crystal; space group; theory; remark; magnetic moment [μ_B/atom]; expt.
GaNi₃; P6₃/mmc; r²SCAN+rVV10; -; 0.2; "GaNi3 (Pm-3m): saturation moment per atom 0.122 μB (doped with 1 at.% Fe; printed per Fe atom, magnetization)"
KLiHfF6; P4/nmm; r²SCAN; -; 0.0; -
LiTlMgTe2; Pmm2; r²SCAN; -; 0.0; -
In₃Rh₄Dy; Im-3m; r²SCAN; 4f moments left out; 0.0; -
HT-PtTiGe; Pnma; r²SCAN; -; 0.0; -
PtYP; P6₃/mmc; PBE; -; 0.0; -
MnCoO₄H; P2/m; PBE; -; 0.0; -
Fe₂BaO₂Se₂; C2/m; r²SCAN; -; 0.0; -
Cu2Te; P-3m1; HSE06; -; 0.0; -
Mn₃B₂O₆; R3c; r²SCAN+U; -; 0.0; -
CuBiSeCl₂; Pnma; r²SCAN+rVV10; -; 0.0; -
Cu₂K₇F₁₁; I4/mmm; r²SCAN; the magnetic order is undecided; 0.1; -
Ta₂S; P-3m1; r²SCAN+rVV10; -; 0.0; -
Tl₂SiS₃; P-1; r²SCAN+rVV10; -; 0.0; -
Ta₂PbO₆; P4/mmm; r²SCAN; -; 0.0; -
TiCuCsSe₃; Cmc2₁; r²SCAN; -; 0.0; -
VLi₂Br₂Cl₂; Cmmm; r²SCAN; -; 0.0; -
TcFe₂ZnO₆; R3; r²SCAN; -; 0.7; -
LiCN; P6₃mc; HSE06; -; 0.0; -
K2PtS2; Immm; PBE; -; 0.0; -
ErHTe; P6₃/mmc; PBE; 4f moments left out; 0.0; -
calcite-type GaBO₃; -; PBE; -; 0.0; -
WZnPb₂O₆; Pnma; r²SCANh; -; 0.0; -
Mn₃Cl₈; C2/m; r²SCAN+U+rVV10; -; 0.0; -
GaAlB₂O₆; R-3; HSE06; -; 0.0; -
CaNa₂SbH; P4/mmm; r²SCAN+rVV10; -; 0.0; -
double perovskite TaLa₂LiO₆; -; HSE06; -; 0.0; -
Sn₂Pt₃Pd₃Ge; P-62m; r²SCAN; -; 0.0; -
V₂Zn₂O₇; P-31m; r²SCAN+rVV10; -; 0.0; -
Ni₈O₉; P-1; r²SCAN+U; the magnetic order is undecided; 0.4; -
Mn₂As₂O₇; C2/m; r²SCAN; -; 0.0; -
Na₄LiS₂O₈F; I-4; HSE06; -; 0.0; -